First-principles data

According to RPBE on r²SCAN geometries, Mo_Cu substitutional defect in amorphous Cu50Zr50 (mean value over the sites sampled) (remark: not checked against measurements; a learned potential made the glass; some hops end in hardly any well; only 1 site gave a value; sites were chosen for an easy hop of the host's atom) has an activation barrier for a jump into an adjacent vacant Cu site of 0.30 eV.